Simulation summary

crystal & symmetry & case & theory & remark & result \\
\hline
rutile SnO$_{2}$(110) fluorinated to a coverage of 9.3 F atoms/nm² & - & reaction Sn(HCOO)3* + F* → Sn vacancy + SnF(HCOO)3(g) at a top Sn atom (originally bonded to 5 O and 1 F), lateral cell area of 1.29 nm² & ωB97M-V//r²SCAN+rVV10 & not checked against measurements; a state may be metastable; sensitive to the slab's thickness & E$_{des}$(etch product) 4.42 eV \\
In-Ga-Zn oxide (amorphous, 3:1:1 metal atomic ratio) & - & O atom (bonded to 2 In and 1 Ga; 2.74 Å from the defect) at interstitial H (charge -1; as H on metal; nearest metals In at 1.7 Å, Ga at 2.4 Å, Ga at 2.9 Å, In at 2.9 Å and In at 3.2 Å) & r2SCAN & such values missed their lab check; a learned potential made the glass; usually not the lowest form at this charge & ¹⁷O QCC (C_Q) -3.28 MHz; asymmetry parameter η of the electric field gradient tensor 0.84 \\
hydroxylated monoclinic HfO$_{2}$($\bar{1}$11) slab carrying 2.3 bridging and 2.3 terminal OH groups per square nanometer & - & band of the bend of CH bonded to two C and Hf (mixed with the C-C stretch of CH bonded to two C and Hf; the 3rd highest in wavenumber of 6 such; 4 modes per cell) at the reacting site after the step O-H* + HfCp2Cl2 → O-Hf(C5H5)2Cl* + HCl, lateral cell size 1.3 nm² & r²SCAN+rVV10 & the product may have lower forms & share of the assigned vibration in the band 79 % \\
wurtzite GaN & P63mc & Mn on Ga's site next to Sc on Ga's site, charge -1, spin 5/2, about Cs symmetry, nucleus: Ga with 4 N at 1.90 to 1.96 Å, 3.19 Å from the atom with the most spin, mean of 2 alike & HSE06 & the isotropic part lacks core polarization & ⁶⁹Ga principal hyperfine coupling constant (smallest in magnitude) 7.84 MHz; middle principal value of A(⁶⁹Ga) by magnitude 8.69 MHz; principal value of A(⁶⁹Ga) with the greatest magnitude 9.97 MHz \\
O vacancy with added 2 H near the interface of amorphous Al2O3 on SnO(001) & - & depth in SnO = 2.7 Å, relative to interface 1 & r²SCAN+rVV10 & one site in one model; the passivant doesn't stay bonded at the defect; this method missed its lab check & O-H bond length, charge state +3 0.972 Å; harmonic O-H bond-stretching frequency, q = +3 3676 1/cm; anharmonic O-H stretch vibration wavenumber, q = +3 3502 1/cm; harmonic O-D stretch wavenumber at charge state +3 2676 1/cm; O-D local vibrational mode (LVM) frequency with anharmonic correction, charge state +3 2583 1/cm \\
Mg-substituted 4H-SiC (P63mc, 2.78% of C atoms replaced, dopant density 1.3×10²¹ cm⁻³) & - & periodic array of neutral dopants, site beside 4 Si (quasi-cubic), at the undoped r2SCAN lattice, site symmetry 1, no spin-orbit coupling & LAK on r²SCAN geometries & not checked against measurements; another form is close in energy, and other methods may prefer it; other states lie between the host-like edges & theoretical E$_{g}$ between filled and empty bands (doped supercell, sampled k-points) 0.713 eV \\
interstitial C atom at the boundary between fcc Ir grains meeting on (1 $\bar{4}$ 1)/($\bar{1}$1 $\bar{4}$ 5), asymmetric Σ27, 35.4° & - & 148 sites prescreened with a machine-learned potential, this one at rank 2 from the most stable, 1.06 solute atoms per square nanometre & r²SCAN + Landauer transport & this method missed its lab check on pure metals' clean boundaries & added area-specific resistance vs. the undoped boundary 0.035 fΩ m²; area-specific resistance 0.657 fΩ m²; mean electron reflectance with the (1 $\bar{4}$ 1) grain as the incident side 57.6 %; mean electron reflectance with the ($\bar{1}$1 $\bar{4}$ 5) grain as the incident side 56.8 %; Landauer conductance divided by cross-sectional area 0.8710 ×10¹⁵ S/m² \\
α-cristobalite SiO2(101) with 4.9 single silanols per nm² & - & band of the C-C stretch of CH3 bonded to C (one mode per cell) at the reacting site after the step Hf-O-H* + ZnEt2 → Hf-O-ZnEt* + C2H6 (earlier: HfCl4 binds at O-H and loses Cl as HCl, then H2O replaces the grafted group's Cl with OH, releasing HCl (three times)), 1.6 nm² cell & PBEsol & not checked against measurements; another conformer than in r2SCAN+rVV10; the product may have lower forms & infrared intensity per cell for polarization perpendicular to the surface 30 km/mol \\
theta-Al$_{2}$O$_{3}$ & C2/m, monoclinic & missing Al atom complexed with Al-site Hf (V$_{\mathrm{Al}}$–Hf$_{\mathrm{Al}}$), charge +1, spin 3/2, on the Al site with 4 O at a mean 1.77 Å and the Al site with 4 O at a mean 1.77 Å, about Cs symmetry, nucleus: O with 1 Al at 1.81 Å and 1 Hf at 1.98 Å, 2.92 Å from the atom with the most spin & r²SCAN on HSE06 geometries & the ground state is unsure & nuclear quadrupole coupling constant of ¹⁷O -12.0 MHz; atomic spin population (Voronoi partitioning) 0.660 electrons \\
RuO$_{4}$ on clean β-Si$_{3}$N$_{4}$(0001) & - & molecular adsorption, coverage 0.67 nm⁻² & r²SCAN+rVV10 & not checked against measurements; not fully relaxed; the surface is metastable, as it has a lower form & ΔE$_{ads}$ (negative means binding) -6.54 eV \\
Si(100)-2×1 fully terminated by H–Si–Si–H dimers & - & reaction Si-H* + Si(OEt)4 → Si-OEt* + SiH(OEt)3 (ligand's swap with surface hydrogen), periodic cell with a 1.18 nm² cross section & HSE06-D3(BJ)//r²SCAN+rVV10 with a ωB97M-V cluster correction & not checked against measurements; a lower path may exist & E$_{a}$ (from the adsorbed state) 1.39 eV; TS energy relative to isolated reactants 0.72 eV; reverse barrier height measured from the adsorbed product state 0.87 eV; overall barrier E$_{b}$ (biggest climb from any state to a downstream state, up to and including desorption) 1.39 eV \\
adsorbed CH$_{3}$ on Mo(321) with preadsorbed F at 10.8 atoms/nm² & - & simulation cell of 1.11 nm² in the surface plane & r²SCAN+rVV10//rev-vdW-DF2 & the same calculation in rev-vdW-DF2 missed its lab check on clean surfaces & binding energy to the surface (negative if bound) -1.79 eV; change in E$_{ads}$ with respect to the pristine surface (positive = less strongly bound) 1.04 eV \\